We ran PBE+D3(BJ) on trigonal tellurium (space group P3₂21) and found that its lattice constant a is 4.315 Å, its lattice constant c is 5.973 Å and its density is 6.600 g/cm³. In experiments on Te (P3221), a = 4.457, c = 5.926 Å (α (γSe type), 298 K) and the density is 6.1 g/cm³.
We ran DFT (PBE) on Ti2MoWCN (space group Imm2) and found that its lattice constant a is 4.196 Å, its lattice constant b is 4.277 Å, its lattice constant c is 8.470 Å, its density is 8.773 g/cm³, its mean distance to the nearest neighbour is 2.044 Å and its shortest distance from C to its first shell of neighbours is 2.059 Å.
When monoclinic Al₃Cu₃AgPt₅ (space group P2/m) ((100) plane strained biaxially by -1%) is calculated with DFT (PBEsol), the lattice constant a is 5.611 Å, the lattice constant b is 3.527 Å, the lattice constant c is 8.658 Å, the density is 13.73 g/cm³, the mean distance to the nearest neighbour is 2.607 Å and the shortest distance from Ag to its first shell of neighbours is 2.611 Å.
We ran DFT (PBEsol) on orthorhombic BiK₂SbF₁₂ (space group Cmmm) (under uniaxial strain of +1.5% in the [100] direction) and found that its lattice constant a is 7.587 Å, its lattice constant c is 9.841 Å, its density is 3.736 g/cm³, its mean distance to the nearest neighbour is 2.041 Å and its longest distance from K to its first shell of neighbours is 2.656 Å.
We ran DFT (PBEsol) on orthorhombic HFeS₂ (space group Cmcm) (pressurized to 12 GPa) (remark: doubtful) and found that its lattice constant a is 3.198 Å, its lattice constant b is 14.36 Å, its lattice constant c is 4.258 Å, its density is 4.111 g/cm³, its mean distance to the nearest neighbour is 1.860 Å and its shortest distance from H to its first shell of neighbours is 1.574 Å.
We ran DFT (PBEsol) on orthorhombic Ni₂PdCo (space group Pmm2) ((010) plane strained biaxially by -2.4%) and found that its lattice constant a is 2.500 Å, its lattice constant b is 4.172 Å, its lattice constant c is 4.323 Å, its density is 10.42 g/cm³, its mean distance to the nearest neighbour is 2.463 Å and its shortest distance from Ni to its first shell of neighbours is 2.430 Å.
We ran DFT (PBE) on a two-dimensional structure of GST-124 and found that its lattice constant a is 4.258 Å, its mean distance to the nearest neighbour is 2.983 Å, its height between the outermost atoms is 11.13 Å, its shortest distance from Te to its first shell of neighbours is 2.833 Å and its longest distance from Te to its first shell of neighbours is 3.303 Å.
We ran DFT (PBEsol) on rhombohedral AlAuNi₂Sb₂ (space group R3m) ((0001) plane strained biaxially by -3.6%) and found that its lattice constant a is 4.011 Å, its lattice constant c is 22.05 Å, its density is 9.485 g/cm³, its mean distance to the nearest neighbour is 2.505 Å, its shortest distance from Sb to its first shell of neighbours is 2.454 Å and its longest distance from Sb to its first shell of neighbours is 3.013 Å.